According to DFT-r2SCAN, the manganese zirconium nitride MnZr3N5 (P63/mmc) has a density of 6.14 g/cm³, an energy above competing phases of 80 meV/atom, a cohesive energy of 6.37 eV/atom and a states at Fermi level of 0.05 per eV per atom.

At the DFT-r2SCAN level, Al2Si (Pmma) shows a formation energy of 0.03 eV per atom.

According to DFT-r2SCAN, an intermetallic HfPtCu(111) slab (Pnma) has a surface energy of 2.14 J/m².

At the DFT-r2SCAN level, the nickel vanadium silicide Ni2VSi (P63/mmc) shows a density of 6.88 g/cm³, an energy above competing phases of 98 meV/atom, a cohesive energy of 5.08 eV/atom and a states at Fermi level of 0.97 per eV per atom.

At the DFT-r2SCAN level, the titanium zinc silicide Ti2Zn3Si (P-1) (remark: the magnetic order is undecided) shows a net magnetic moment of 0.21 μB per atom.

According to DFT-r2SCAN, GdNbSiN4 (Fddd) has a density of 6.01 g/cm³, an energy above competing phases of 183 meV/atom and a cohesive energy of 6.15 eV/atom.

At the DFT-r2SCAN level, the sodium calcium ruthenium oxide NaCa3RuO6 (R-3c) shows a shear modulus of 63 GPa and a Young's modulus of 159 GPa.

At the GLLB-SC level, GeSeS (P-4) shows a calculated excess of the least direct gap over the band gap in GLLB-SC of 0.00 eV.

At the r²SCAN+rVV10 level, V4SiAs4 (Pmmn) shows a formation energy of -0.52 eV per atom.

According to DFT-r2SCAN, intermetallic Zr2FeNi (Pmma) (remark: the magnetic order is undecided) has a net magnetic moment of 0.38 μB per atom.

At the DFT-r2SCAN level, K2Na4PI3 (P-3m1) shows a volume of 36.4 Å³ per atom.

At the DFT-r2SCAN level, the yttrium scandium oxide Y3ScO6 (Pm) shows a volume of 13.1 Å³ per atom.